Calculated properties

Crystal; Case; Functional; Remark; Bond dissociation energy at 0 K [eV]
reaction CH₂FCHF₂(g) → CHF₂CH₂(g) + F(g); parent molecule: 1,1,2-trifluoroethane; ωB97M-V//ωB97X-D3(BJ); not checked against measurements; 4.76
reaction LaH₂(OH)(g) → LaH₂(g) + OH(g); -; ωB97M-V//ωB97X-D3(BJ); not checked against measurements; 5.52
reaction InOF(g) → InF(g) + O(g); -; r²SCAN-D4//ωB97X-D3(BJ); not checked against measurements; 2.20
gas-phase dissociation MgCp(NHMe) → MgCp + NHMe; -; r²SCAN-D4//ωB97X-D3(BJ); not checked against measurements; 2.88
the gas-phase dissociation TiCl2(NMe2) → TiCl(NMe2) + Cl; -; ωB97M-V//ωB97X-D3(BJ); not checked against measurements; 4.87
reaction HfCl₃(NSi₂H₆)(g) → HfCl₂(NSi₂H₆)(g) + Cl(g); -; B2GP-PLYP-D3(BJ)//ωB97X-D3(BJ); not checked against measurements; 5.34
gas-phase dissociation TaCl4(OSiMe3) → TaCl4 + OSiMe3; -; r²SCAN-D4//ωB97X-D3(BJ); not checked against measurements; 4.85
the gas-phase dissociation TaHCl2 → TaHCl + Cl; -; ωB97M-V//ωB97X-D3(BJ); "not checked against measurements; a ground state's spin is unsure"; 5.30
gas-phase dissociation TiCp2Cl2 → TiCp2Cl + Cl; -; B2GP-PLYP-D3(BJ)//ωB97X-D3(BJ); not checked against measurements; 3.53
reaction PF₂(g) → PF(g) + F(g); -; ωB97M-V//ωB97X-D3(BJ); not checked against measurements; 5.20
the gas-phase dissociation Cr(CO)3 → Cr(CO)2 + CO; -; B2GP-PLYP-D3(BJ)//ωB97X-D3(BJ); "not checked against measurements; a ground state's spin is unsure"; 1.35
the gas-phase dissociation NbOF3 → NbF3 + O; -; CCSD(T)//ωB97X-D3(BJ); "not checked against measurements; some of this molecule's thresholds have a large triples correction; a ground state's spin is unsure"; 7.89
reaction HN₃(g) → NNN(g) + H(g); parent molecule: hydrazoic acid; r²SCAN-D4//ωB97X-D3(BJ); not checked against measurements; 3.63
the gas-phase dissociation BH(NMe2)2 → B(NMe2)2 + H; -; r²SCAN-D4//ωB97X-D3(BJ); not checked against measurements; 4.27
the gas-phase dissociation MoO2Cl2(AsH3) → MoO2Cl2 + AsH3; -; ωB97M-V//ωB97X-D3(BJ); not checked against measurements; 0.03
reaction CHFI₂(g) → CHFI(g) + I(g); -; B2GP-PLYP-D3(BJ)//ωB97X-D3(BJ); not checked against measurements; 2.05
reaction MoO₂Br(g) → MoO₂(g) + Br(g); -; r²SCAN-D4//ωB97X-D3(BJ); not checked against measurements; 4.04
the gas-phase dissociation Al(GeH3)Cl2 → AlCl2 + GeH3; -; r²SCAN-D4//ωB97X-D3(BJ); not checked against measurements; 2.77
Zn–I bond in gas-phase ZnI; -; ωB97M-V//ωB97X-D3(BJ); not checked against measurements; 0.98
reaction SnF(NH₂)₂(g) → SnF(NH₂)(g) + NH₂(g); -; B2GP-PLYP-D3(BJ)//ωB97X-D3(BJ); not checked against measurements; 1.05
gas-phase dissociation α-terpinene → C10H15 (SMILES C[C](C)C1=CC=C(C)CC1) + H; parent molecule: 1-isopropyl-4-methyl-1,3-cyclohexadiene; ωB97M-V//ωB97X-D3(BJ); not checked against measurements; 3.29
Lu–S bond in gas-phase LuS; -; PBE0-D3(BJ)//ωB97X-D3(BJ); "not checked against measurements; includes a large, rough spin-orbit shift; an atom's spin-orbit lowering may be too small"; 5.26
the gas-phase dissociation AsHPh → AsPh + H; -; PBE0-D3(BJ)//ωB97X-D3(BJ); not checked against measurements; 2.83
the gas-phase dissociation ScCl3(C2H4) → ScCl2(C2H4) + Cl; -; CCSD(T)//ωB97X-D3(BJ); not checked against measurements; 4.69
reaction (CH₂SiH₃)₂(g) → SiH₃CH₂CH₂(g) + SiH₃(g); parent molecule: 1,4-disilabutane; B2GP-PLYP-D3(BJ)//ωB97X-D3(BJ); not checked against measurements; 3.44
the gas-phase dissociation Cu(acac)(CNMe) → Cu(acac) + CNMe; CNMe: methyl isocyanide, acac: acetylacetonato; PBE0-D3(BJ)//ωB97X-D3(BJ); not checked against measurements; 1.86
gas-phase dissociation GeMe3I → GeMe2I + CH3; -; PBE0-D3(BJ)//ωB97X-D3(BJ); not checked against measurements; 3.24
reaction NiOBr(g) → NiO(g) + Br(g); -; B2GP-PLYP-D3(BJ)//ωB97X-D3(BJ); "not checked against measurements; spin-contaminated"; 3.21
the gas-phase dissociation TaCl4(acac) → TaCl4 + acac; acac: acetylacetonato; B2GP-PLYP-D3(BJ)//ωB97X-D3(BJ); not checked against measurements; 4.64
reaction CoCl(CO)(g) → Co(CO)(g) + Cl(g); -; B2GP-PLYP-D3(BJ)//ωB97X-D3(BJ); not checked against measurements; 4.90
the gas-phase dissociation AlH2(NHMe) → AlH(NHMe) + H; -; CCSD(T)//ωB97X-D3(BJ); not checked against measurements; 3.65
gas-phase dissociation BF3(NHMe2) → BF3 + HNMe2; -; PBE0-D3(BJ)//ωB97X-D3(BJ); not checked against measurements; 1.18